DFT results

* ordered Cs<sub>0.5</sub>Rb<sub>1.5</sub>CuAs (space group Pm), neutral cesium on the rubidium site (Cs<sub>Rb</sub>) (next to 4 As, 2 Cs, 4 Cu and 4 Rb), 32-atom cell, from the pure elements: hybrid DFT (HSE06) (remark: doubtful: it includes the strain energy of another functional's geometry) formation energy -0.01 eV
* ZnCoIr<sub>2</sub>, (110)-oriented film, about 8 Å thick: PBEsol+DMFT computed band gap 0.00 eV
* Cl1 N3 Pb1 (space group P21/m, #11): DFT (LDA) computed max. energy gap near E<sub>F</sub> 2.693 eV, computed gap between the highest occupied and lowest unoccupied levels 2.693 eV
* SbAsN<sub>2</sub>O<sub>2</sub> (space group P1): vdW-DF2 electron effective mass m* 0.51 m_e
* CdHg4S2Se3 (space group Imm2): HISS computed band gap 0.66 eV
* (001)-oriented PdIr<sub>8</sub> surface (space group I4/mmm), 5.7 Å film: BEEF-vdW (remark: doubtful) density of states within about 0.2 eV of the Fermi energy 1.456 states/eV per atom
* Nb<sub>3</sub>HfO<sub>6</sub> (space group R-3): DD-r2SCANH computed max. energy gap near E<sub>F</sub> 2.379 eV, computed gap between the highest occupied and lowest unoccupied levels 2.379 eV
* (11-20)-oriented ordered Hg<sub>0.2</sub>Zn<sub>0.8</sub>S<sub>0.4</sub>Te<sub>0.6</sub> surface (space group R3m), 4.1 Å film: DFT-PBEsol ionization energy 5.59 eV